Simulation summary

a free-standing (100) film of 2 cation layers cut from monoclinic (P21/c) HfO2 (bare) was studied in r2SCAN+rVV10 (remark: this method missed its lab check), where its relative change in interlayer spacing from the bulk value for cation layers 1 and 2 (layer 1 at the surface, mean of the two faces) equals -6.8 %. Within HSE06 on r2SCAN geometries, an O atom (neighbours Ga at 1.84 Å (which has 4 O), Zn at 1.92 Å (4 O), Zn at 1.94 Å (4 O); H at 2.15 Å; 2.15 Å from the defect) at interstitial H (charge 0; as H on metal; nearest metals Zn at 1.7 Å, Ga at 2.0 Å, Zn at 2.3 Å, Ga at 2.5 Å and Ga at 3.4 Å) in amorphous phase of In-Ga-Zn-O with 1:1:2 cation stoichiometry (remark: a learned potential made the glass; the structure isn't a minimum in HSE06; this form is never the stable one in HSE06) is found to have a Ns↑ − Ns↓ in the atom's PAW sphere of 0.008 electrons and an on-site p spin magnetisation within the PAW radius of 0.201 electrons.